First-principles data

Formula & Space group & System & Functional & Remark & Electron capture barrier Eb (classical, CCD, initial charge state q = +1) [eV] & Marcus activation energy for electron capture by the defect in charge state +1 [eV] & ΔEb for hole capture, q = 0 (classical, from potential energy curves along the configuration coordinate) [eV] & Nonradiative hole capture barrier in the Marcus approximation, charge state 0 before capture [eV] \\
\hline
indium gallium zinc oxide (InGaZnO4) & No. 10 & Sn incorporated on the Ga sublattice paired with an interstitial H atom, ordered cation arrangement, net magnetization 1 μB (q = +1), 0 μB (q = 0), local-minimum rather than ground-state structure for q = +1 & DD-r2SCAN & one charge is never the lowest (negative U); the pair isn't bound at some charges; one vibration describes it poorly; such barriers missed their lab check, and real ones can be far lower & 0.03 & 0.08 & 0.13 & 0.01 \\